Simulation summary

| Formula | Functional | Remark | Excess energy of the grain boundary per unit area [J/m^2] |
|---|---|---|---|
| (213̄1) twin interface in Ti (hcp) | PBEsol | the same calculation in r2SCAN missed its lab check; may depend on the cell's size; the boundary is a wide layer | 0.621 |